First-principles data

compound; space group; theory; result
FeGe2Ti2; No. 127; WC; "density of states within about 0.2 eV of the Fermi level 0.605 states/eV per atom; spin polarisation near the Fermi level 1.31 %; largest spin moment on one atom 1.194 μB"
Sb2W; No. 58; GGA-PBEsol; formation energy 0.4 eV/atom